Task: estimate the r2SCAN+rVV10 on rescaled r2SCAN geometries result for S trapped at a vacancy of Ta in TaN [P-6m2] (S next to 2 N, including the vacancy's formation, S taken from H2S with release of H2, removed Ta referred to the pure element) (remark: not checked against measurements).
Answer: dissolution energy neglecting zero-point vibrations 6.56 eV and impurity solution energy after r2SCAN zero-point correction 6.47 eV

Q: What does r2SCAN give for Sb_Zr in Zr [P6₃/mmc] (remark: not checked against measurements)?
A: The heat of solution of Sb from bulk antimony is -1.54 eV.